{"compound": "Ag2 Ga1 Sr1", "space_group": "R3̄m", "system": "uniaxial strain ∥ [11̄00]: -1.6%", "method": "SevenNet-0 (machine-learned potential)", "volume [Å³/atom]": 24.9}
{"compound": "Ir4Ni", "space_group": "R-3m", "system": "-3% biaxial strain in the (0001) plane", "method": "PET-OMat-S (machine-learned potential)", "remark": "without LO-TO splitting", "highest zone-center phonon frequency [cm-1]": 251}
{"compound": "Ru2Mo3N5", "space_group": "P-6m2", "method": "optB88-vdW", "density of states within about 0.2 eV of the Fermi level [states/eV per atom]": 0.638}
{"compound": "KCdP", "space_group": "P-6m2", "method": "PBEsol", "lowest optical phonon at the zone centre (negative if imaginary) [cm⁻¹]": 91.82}